Calculated properties

DFT-PBE gives KNaNb₂O₆ (R3m) (strained +1.2% in shear between [0001] and [1-100]) an electron effective mass m* of 0.78 m_0.